At the r2SCAN level, RuV3S6 (P-1) shows a net magnetization of 0.071 T and a spin polarization at E_F of 81 %.
At the r2SCAN level, Sc4Co3Ni (P4/mmm) shows a net magnetization of 0.13 T and a spin polarization at E_F of 48 %.